Q: What does r²SCAN give for Ta substitutionals on Ti sites at the (131) TB in C54 TiSi2 (1.37 solute atoms per square nanometre, a-axis shortest, c-axis longest) (remark: the solute's site lies off the boundary plane)?
A: The shortest Ta–Si interatomic distance is 2.58 Å, the shortest Ta–Ti interatomic distance is 3.15 Å, the q_Bader(Ta solute) is 0.90 e and the increase in normal expansion over the pure, solute-free grain boundary is 0.02 Å.